Calculated properties

crystal, space group, system, functional, remark, result
FeOCl, "P2/c, #13", "Sn substituting for Fe, on 1 of 12 sublattice sites", r2SCAN meta-GGA, -, total spin magnetic moment of the cell 4.001 μ_B; highest spin moment of any atom 3.959 μ_B
ordered Si0.5Ge0.5, "P-6m2, #187", "N substituting for Ge, +0.8% biaxial strain in the (0001) plane, 1/18 doping", DFT (PBEsol), doubtful, total spin magnetic moment of the cell 0.477 μ_B; highest spin moment of any atom 0.079 μ_B
Sb2Te3, -, "neutral Sb-on-Te antisite (3-fold site) in a sheet, supercell size: 35 atoms", HSE06 hybrid DFT, doubtful, total spin magnetic moment of the cell 1 μ_B